Computed values

| Compound | Symmetry | Case | Theory | Remark | Result | expt. |
|---|---|---|---|---|---|---|
| 2H-MoTe2 | #194 | tellurium antisite on the molybdenum site (Te_Mo) | r2SCAN+rVV10 with HSE06 band edges | - | (−/0) acceptor level above the valence band 0.63 eV; (−/0) acceptor level below the conduction band 0.55 eV; (2−/−) double acceptor level above the valence band 1.18 eV; (2−/−) double acceptor level below the conduction band 0.01 eV | - |
| Na | #229 | - | rVV10 | - | longitudinal velocity of sound 3.40 km s⁻¹; shear wave velocity 1.66 km s⁻¹; Debye temperature (ΘD) 157 K | longitudinal speed of sound = 3310 m/s (bcc), transverse speed of sound = 1620 m/s, or 1.62 km/s, Debye temperature = 159 K (representative value) |
| alpha-CuSCN | - | structure relaxed at the r²SCAN level | G0W0 from r2SCAN | - | calculated electronic band gap 4.02 eV | CuSCN (phase not stated): band gap = 3.4 eV |
| Ag1 O4 Te1 | #2 | - | r2SCAN shifted to the HSE06 gap | - | absorption coefficient at 589 nm from direct transitions 48 per μm; ideal solar cell efficiency η (thickness L = 0.5 μm, direct absorption) 19.9 % | - |
| Co4 In5 Pt1 | #123 | - | r2SCAN meta-GGA | - | electric field gradient Vzz at Pt 1.95 ×10²¹ V/m²; ηQ(Pt) 1 | - |
| rhombohedral Bi2Te2Se(0001) grown on orthorhombic Bi2O2S(110) | - | - | r2SCAN+rVV10 with HSE06 band edges | this method missed its lab check | ΔEv (Bi2Te2Se relative to Bi2O2S) -0.26 eV; ΔEc (Bi2Te2Se relative to Bi2O2S) -1.24 eV | - |
| Au1 Ni2 Sc5 | #140 | - | r2SCAN meta-GGA | - | Au quadrupolar coupling constant CQ (absolute value) 87.0 MHz; highest-frequency Au NQR line 43.5 MHz | - |
| Ni1 Pt12 Rh3 | #123 | - | r2SCAN+SOC | - | magneto-crystalline anisotropy energy density K_MCA -0.37 MJ/m³; MCA energy -0.14 meV per magnetic atom | - |
| Mn4CoIrSi2 | P-4m2 | - | r2SCAN meta-GGA | - | elastic constant C66 17.7 GPa | - |
| Co1 O7 P2 | #4 | - | r2SCAN+U | - | calculated slope of the minimum direct gap vs. ln(V/V0) -0.91 eV; logarithmic volume derivative of the magnetic moment 1.48; bulk modulus of elasticity 76.0 GPa | - |
| Mn1 Ru2 V1 | #123 | - | r2SCAN+SOC | - | magneto-crystalline anisotropy energy density K_MCA -1.45 MJ/m³; MCA energy -0.49 meV per magnetic atom | - |
| Au1 Ru3 Y4 | #123 | 197Au Mössbauer resonance | r2SCAN meta-GGA | - | Au Mössbauer ΔEQ -1.91 mm/s; electric field gradient Vzz at Au -18.1 ×10²¹ V/m²; ηQ(Au) 0.00 | - |
| Hg1 K2 Se2 Sn1 Te2 | #42 | - | r2SCAN+rVV10 | - | Hg quadrupolar coupling constant CQ (absolute value) 75.2 MHz; highest-frequency Hg NQR line 40.7 MHz | - |
| TaPdPt4 | C2/m | - | r2SCAN meta-GGA | - | ηQ(Pd) 0.06 | - |
| SbI3/BiOBr vdW heterojunction | - | - | r2SCAN+rVV10 | - | interface dipole energy 0.002 eV | - |
| Fe2GaAl | P4/mmm | - | r2SCAN meta-GGA | - | ratio of bulk to shear moduli (K/G) 1.73; longitudinal wave speed cL 6.10 km s⁻¹; shear wave velocity 3.49 km s⁻¹; vm 3.88 km s⁻¹; Debye temperature (ΘD) 493 K | - |
| Ca1 Ir2 K3 O9 | #194 | - | r2SCAN meta-GGA | - | Ir quadrupolar coupling constant CQ (absolute value) 162 MHz; highest-frequency Ir NQR line 80.9 MHz | - |
| O12 V5 | #5 | - | r2SCAN+U shifted to the HSE06 gap | - | absorption coefficient at 589 nm from direct transitions 6.9 per μm | - |
| FeNi2Cu | R-3m | - | r2SCAN+SOC | - | orbital moment of Fe for c-axis magnetisation 0.057 μB; μ_orb of Fe (spins ∥ a) 0.049 μB | - |
| Ba1 Ga2 O8 Si2 | #15 | missing oxygen atom (v_O), at (0.25, 0.12, 0.0), Wyckoff 8f | r2SCAN with HSE06 band edges | further charges may be stable | (0/2+) transition level above the valence band 2.99 eV; (0/2+) transition level below the conduction band 3.01 eV | - |
| Ba6 Cu1 Pd1 | #163 | - | r2SCAN meta-GGA | - | Pd quadrupolar coupling constant CQ (absolute value) 5.85 MHz; highest-frequency Pd NQR line 1.76 MHz; electric field gradient Vzz at Cu 0.31 ×10²¹ V/m²; ηQ(Cu) 0.00; Cu quadrupolar coupling constant CQ (absolute value) 1.67 MHz; highest-frequency Cu NQR line 0.837 MHz | - |
| Co4Ni15Pt | P4/mmm | - | r2SCAN+SOC | - | orbital moment of Pt for c-axis magnetisation 0.103 μB; μ_orb of Pt (spins ∥ a) 0.105 μB | - |
| Bi1 Ca2 S1 | #166 | - | r2SCAN+rVV10 | - | VLT (10 nm film) 68 % | - |
| Ag1 Mo1 Pt2 | #123 | - | r2SCAN meta-GGA | - | electric field gradient Vzz at Mo 0.55 ×10²¹ V/m²; Mo quadrupolar coupling constant CQ (absolute value) 0.294 MHz; highest-frequency Mo NQR line 0.088 MHz; electric field gradient Vzz at Pt 5.53 ×10²¹ V/m²; ηQ(Pt) 0.00 | - |
| B4 Rh8 Zn5 | #65 | - | r2SCAN+SOC | The undoped crystal's own electrons and holes change the coefficient by 10 μV/K or more up to 10²¹ per cm³ at 300 K, up to 10²¹ at 600 K and up to 10²¹ at 900 K, and the second set's often at heavier doping and lower temperature too. Those values hang on the overlap, and on giving electrons and holes the same relaxation time. r2SCAN can close a real gap | intrinsic a-axis thermopower at 300 K 0 μV/K; intrinsic a-axis thermopower at 600 K 0 μV/K; intrinsic a-axis thermopower at 900 K -2 μV/K; intrinsic Seebeck coefficient along the b axis at 300 K -1 μV/K; intrinsic Seebeck coefficient along the b axis at 600 K -2 μV/K; intrinsic Seebeck coefficient along the b axis at 900 K -7 μV/K | - |
| CaIr4P3 | P4/mmm | 193Ir Mössbauer spectrum | r2SCAN meta-GGA | - | Ir Mössbauer ΔEQ 0.80 mm/s; electric field gradient Vzz at Ir 4.67 ×10²¹ V/m²; ηQ(Ir) 0.84 | - |
| K(HF)(H2PO4) | P21/c | holes | HSE06+SOC | The holes are so heavy that they may hop rather than move in bands, which the calculation assumes | peak τ-scaled power factor σS²/τ at 900 K 2.6 ×10¹⁰ W/(m K² s) | - |
| Cl2 H1 Pa1 | #160 | - | HSE06 hybrid DFT | - | calculated smallest valence-to-conduction band separation at the same k-point 0.18 eV | - |
| Cr5 Ru1 V6 | #71 | - | r2SCAN+SOC | - | magneto-crystalline anisotropy energy density K_MCA 0.012 MJ/m³; MCA energy 0.0010 meV per magnetic atom | - |
| Mo1 Se8 W3 | #187 | negative charge carriers (e⁻) | r2SCAN+SOC | The undoped crystal's own electrons and holes change the coefficient by 10 μV/K or more up to 10¹⁸ per cm³ at 900 K, and the second set's often at heavier doping and lower temperature too. Those values hang on the gap, and on giving electrons and holes the same relaxation time. r2SCAN usually makes a gap too narrow. HSE06 gives these bands a gap of 1.31 eV | peak τ-scaled power factor σS²/τ at 300 K 16 ×10¹⁰ W/(m K² s); peak τ-scaled power factor σS²/τ at 600 K 33 ×10¹⁰ W/(m K² s); peak τ-scaled power factor σS²/τ at 900 K 51 ×10¹⁰ W/(m K² s) | - |
| Ag2CdSnS4 | Pm | holes | HSE06+SOC | - | Seebeck coefficient S at T = 300 K and doping concentration 1e+18 cm⁻³ 495 μV/K; Seebeck coefficient S at T = 300 K and doping concentration 1e+19 cm⁻³ 300 μV/K; Seebeck coefficient S at T = 300 K and doping concentration 1e+20 cm⁻³ 130 μV/K; Seebeck coefficient S at T = 300 K and doping concentration 1e+21 cm⁻³ 46 μV/K | - |
| rock-salt PbTe | #225 | hydrogen interstitial (H_i) | HSE06 hybrid DFT | - | (−/+) transition level above the valence band 0.80 eV; (−/+) transition level below the conduction band 0.35 eV | - |